DFT results

We ran PET-OMat-S (machine-learned potential) on neutral interstitial nickel (Niᵢ) in orthorhombic CoNi₂Si₆ (space group Immm) (36-atom cell, from the pure elements) and found that its E_form is 0.4 eV.
When the wurtzite zinc(II) sulfide (11-20) surface (5.8 Å film) is calculated with HSE06@PBE, the conduction band minimum below the vacuum level is 3.2 eV. When ZnS (zincblende, F-43m) is measured, the electron affinity is 3.9 eV.
We ran WC on a neutral potassium-site vacancy (V(K)) in antifluorite dipotassium sulfide (24-atom cell) and found that its total spin magnetic moment of the cell is 0.999 μB and its max. atomic spin moment m_s is 0.182 μB.
We ran GGA-PBEsol on SrPb2F6 (space group P-3m1) and found that its K_0 is 75 GPa.
When In5P2Sb3 (space group Imm2) is calculated with GGA-PBEsol, the mean atomic volume is 31 A^3/atom.
When the trigonal CdHg₂SeTe₂ (11-20) surface (space group P3m1) (4.6 Å film) is calculated with GGA-PBE, the conduction band minimum below the vacuum level is 3.8 eV.
When the orthorhombic PdNiGe₂ (100) surface (space group Pmn2₁) (5.3 Å film) is calculated with GGA-PBEsol, the mean distance to the closest neighbouring atom is 2.355 Å, the vertical distance between the film's topmost and bottommost nuclei is 3.547 Å and the minimum distance between any two atoms is 2.297 Å.
We ran GGA-PBE on the theta-aluminium oxide (100) surface (17.4 Å film) and found that its conduction band minimum below the vacuum level is 2.6 eV. Experimentally, Al2O3 (phase not stated) has an electron affinity of 1.92 eV.
When a neutral bismuth-site vacancy (V(Bi)) in cubic Pt₃Bi₂S₂ (space group I2₁3) (28-atom cell, from the pure elements) is calculated with GGA-PBE, the E_form is 1.3 eV.
We ran GGA-PBEsol on the trigonal MgMnMo₂N₄ (11-20) surface (space group P-3m1) (4.3 Å film) and found that its vacuum work function is 4.1 eV.
When a sheet of Hf₂ZrPtS₈ is calculated with r²SCAN (remark: doubtful: it includes the strain energy of another functional's geometry), the ΔE_mix vs. isostructural 2D HfZrS₄ and 2D HfPtS₄ is 36.50 meV atom⁻¹.
When a neutral interstitial copper atom (Cuᵢ) in trigonal Cd₂HgZn₃Te₆ (space group P3m1) (36-atom cell) is calculated with GGA-PBEsol, the calculated HOMO-LUMO gap is 0.000 eV.
When zirconium at the hafnium position (Zr(Hf)) (site 3 of 4) in trigonal Hf₂TiCN₂ (space group P3m1) (25% Zr) is calculated with GGA-PBEsol, the density of states N(E) averaged over approximately E_F ± 0.4 eV is 0.307 states/eV per atom.
We ran PET-OMat-S (machine-learned potential) on a neutral oxygen-site vacancy (V(O)) (2-fold site) in orthorhombic disilver trioxide (Ag₂O₃) (space group Fdd2) (30-atom cell, Ag-rich) and found that its E_form is 0.2 eV.
When antimony at the tellurium position (Sb(Te)) (site 1 of 3) in trigonal MoVSeTe₃ (space group P3m1) (1 in 12) is calculated with LDA, the density of states N(E) averaged over approximately E_F ± 0.4 eV is 0.565 states/eV per atom, the degree of spin polarisation around E_F is -11.73 %, the total spin magnetic moment of the cell is 2.892 μB and the max. atomic spin moment m_s is 0.918 μB.
When palladium at the gold position (Pd(Au)) in δ-AuSn (6.25% Pd) is calculated with GGA-PBEsol, the density of states N(E) averaged over approximately E_F ± 0.4 eV is 0.304 states/eV per atom.
When a neutral tantalum-on-tungsten antisite defect (Ta(W)) in cubic Ta₇W (space group Im-3m) (32-atom cell) is calculated with GGA-PBE, the mean outward displacement of first-shell atoms from the defect site is 0.044 Å and the largest atomic shift in the host crystal is 0.044 Å.
When monoclinic Hf₃ZrSn₄S₁₆ (space group P2/m) is calculated with GGA-PBEsol, the formation energy per atom is -0.9 eV/atom.
When Ta4As3P (space group C2) is calculated with GGA-PBE, the density is 11.83 g/cm^3, the mean distance to the closest neighbouring atom is 2.584 Å, the unit cell dimension a is 4.857 Å, the lattice constant b is 11.66 Å, the length of lattice vector c is 4.856 Å and the angle β between the conventional lattice vectors a and c is 90.25 degrees.
We ran GGA-PBEsol on the rock salt scandium mononitride (001) surface (space group Fm-3m) (6.7 Å film) and found that its VBM depth below vacuum is 3.5 eV.
We ran PET-OMAD-S (machine-learned potential) on cubic LaLuB₁₂ (space group Fm-3m) (remark: doubtful: the cell and its end members may not have kept one structure) and found that its energy of mixing ΔE_mix (reference states: LuB₆ and LaB₆, both in space group Pm-3m) is 1.443 meV atom⁻¹.
When the tetragonal In₂AlSb₃ (100) surface (space group I-4m2) (9.2 Å film) is calculated with GGA-PBE, the mean distance to the closest neighbouring atom is 2.779 Å, the vertical distance between the film's topmost and bottommost nuclei is 7.550 Å and the minimum distance between any two atoms is 2.678 Å.
When the cubic gallium(III) nitride (110) surface (8.0 Å film) is calculated with GGA-PBE, the VBM depth below vacuum is 5.7 eV. As measured, GaN (P63mc) has an ionisation energy of 7.5 eV (p-type; sum of electron affinity and band gap).
When a (110) film of InLiO (about 9 Å thick (on the ordered crystal's own axes)) is calculated with WC, the density of states N(E) averaged over approximately E_F ± 0.2 eV is 0.163 states/eV per atom.